First-principles data

A Ga atom (with a share of the trapped electrons; neighbours O at 1.83, 1.86 and 1.87 Å; nearest metal In at 2.75 Å; 1.43 Å from the defect) at an O vacancy holding one H (charge -1; as H on metal; the missing O was bonded to 1 In, 1 Ga and 1 Zn; nearest metals Ga at 1.4 Å, In at 1.7 Å, Zn at 2.2 Å, Zn at 3.3 Å and In at 3.5 Å) in amorphous InGaZnO4 was studied in r2SCAN ΔSCF (remark: not checked against measurements; a learned potential made the glass; metals trap two of the electrons, and in HSE06 such forms are almost never as stable as charge +1; without the cell's charged background, about 0.2 eV higher per unit of positive charge), where its Ga 2p XPS binding energy shift vs. the mean over Ga atoms in the defect-free film equals -0.51 eV.
Within HSE06 ΔSCF on r2SCAN geometries, the C_{O}–N_{O} center in beta-Ga2O3 (charge -1, on the O site with 3 Ga at 1.84 to 1.94 Å, atom: Ga with 1 C at 1.97 Å and 5 O at 1.97 to 2.25 Å, 2.0 Å from the defect) (remark: such values missed their lab check, which had only other elements) is found to have a Ga 2p XPS chemical shift vs. the equivalent site in the defect-free crystal of -0.92 eV and a Ga 2p core-level binding energy shift relative to the average over Ga sites in the perfect crystal of -0.96 eV.
A Ga atom (with a share of the trapped electrons; neighbours O at 1.88, 1.90 and 1.98 Å; nearest metal Ga at 2.57 Å; 1.41 Å from the defect) at an O vacancy (charge 0; the missing O was bonded to 3 Ga; nearest metals Ga at 1.4 Å, Ga at 1.7 Å, Ga at 1.9 Å, Zn at 3.5 Å and Zn at 3.5 Å) in amorphous multicomponent oxide with In, Ga and Zn cations in a mole ratio of 1:3:2 was studied in r2SCAN ΔSCF (remark: not checked against measurements; a learned potential made the glass), where its Ga 2p XPS binding energy shift vs. the mean over Ga atoms in the defect-free film equals -0.10 eV.
Within HSE06 ΔSCF, a Ga atom (bonded to 6 O at 1.89 to 2.30 Å; 2.2 Å into the amorphous InGa3Zn2O8 from the interface) in a stack of amorphous HfO2 on amorphous InGa3Zn2O8 (remark: atoms' shifts narrowly missed their lab check; one small model of the interface) is found to have a Ga 2p core-level shift with respect to the mean binding energy in the a-InGa3Zn2O8 interior of -0.26 eV.